Computed values

Q: What does HSE06+D3 give for SnSbSeSF (C2/m, #12) (remark: without LO-TO splitting)?
A: The highest Γ-point phonon frequency is 368 1/cm.

Q: What does HSE06 give for NaGe2Br5 (C2, #5) (window: 150 450) (remark: relaxed again to a c axis 9% longer than its try's)?
A: The HSE06 maximum zone-center phonon frequency without the non-analytical term correction is 200 1/cm.

Q: What does Boltzmann equation in r2SCAN+rVV10 give for CaCo2GeO6 (R-3, #148) (temperature: 300)?
A: The isotropically averaged lattice contribution to the thermal conductivity at 300 K (vdW-corrected r2SCAN) is 25.4 W/mK, the lowest directional κL at 300 K (r2SCAN, phonon BTE) is 8.16 W/mK, the anisotropy factor κ_lat(max)/κ_lat(min) at T = 300 K from the BTE with the r2SCAN meta-GGA is 4.17, the mean fractional phonon linewidth at T = 300 K from r²SCAN Boltzmann transport calculations is 0.60 % and the relative coherence contribution to the lattice thermal conductivity at 300 K (BTE, r2SCAN) is 0.85 %.

Q: What does r2SCAN+U give for MnFe2TiO6 (Pna21)?
A: The calculated direct band gap is 1.98 eV.

Q: What does r2SCAN give for CaAl2C2 (P6_3/mmc, #194)?
A: The B0 is 130 GPa.

Q: What does r2SCAN give for the (112) surface of zircon-type NbBO4?
A: The surface formation energy is 0.97 J/m2.

Task: estimate the r2SCAN+rVV10 result for the (100) surface of Ag2AuTaTe4 (P-42m, #111).
Answer: ionization energy 4.30 eV

Q: What does r2SCAN give for the (0001) surface of Ni5Be4Si2 (P-3m1, #164) (spin-restricted)?
A: The surface formation energy is 1.83 J/m2.

Q: What does r2SCAN give for HfNb2VC3N (P4/mmm, #123)?
A: The mean atomic volume is 11.0 Å3/atom.

Q: What does r2SCAN give for YAu2Si2 (I4/mmm, #139)?
A: The E_form is -0.59 eV/atom.

Q: What does r2SCAN give for the (22-1) surface of BaRu2O8 (C2/m, #12)?
A: The workfunction is 6.05 eV.

Q: What does HSE06 give for GeSiSe3 (C2/m, #12)?
A: The calculated direct band gap is 1.57 eV and the calculated band gap with SOC is 1.54 eV.